First-principles data

crystal  space group  case  functional  remark  highest zone-center phonon [cm-1]
ZnBe3SeTe3  Pm  (100) in-plane biaxial strain of +1%  PET-OMAD-S (machine-learned potential)  without LO-TO splitting  513
Hg5CdS4Te2  P3m1  -  r2SCAN  without LO-TO splitting  273
Ba2Te2SeS  P1  (001) in-plane biaxial strain of -1.2%  PBEsol  without LO-TO splitting  200
AlTi5C2  P-6m2  -  PBEsol  without LO-TO splitting  651
Ga2ScMg  P4/mmm  -  r2SCAN  without LO-TO splitting  306
InRu3Mg2  Cmmm  -  PBEsol  without LO-TO splitting  332
BaMgC2O6  R-3  -  HISS  without LO-TO splitting  1543
SrGeNb2O8  C2/m  -  HSE06  without LO-TO splitting  945